DFT results

r2SCAN+rVV10 gives the ligand transfer F* + Sn(acac)2 → acac* + SnF(acac), which hands acac to a top Ca atom (originally bonded to 7 F) on CaF2(111) (1.52 nm² cell) an O-Ca separation at the saddle point (bond formed in the reaction) of 2.31 angstrom, a Sn-F separation at the saddle point (bond formed in the reaction) of 2.07 angstrom, a Sn-O interatomic distance at the saddle point, shorter of two bonds the reaction breaks of 3.32 angstrom, a Sn-O distance at the transition state, a bond that the reaction breaks, longer of two of 3.48 angstrom, a length of the shortest of 3 scissile F-Ca bonds in the transition-state geometry of 2.27 angstrom and a length of the longest of 3 scissile F-Ca bonds in the transition-state geometry of 3.50 angstrom.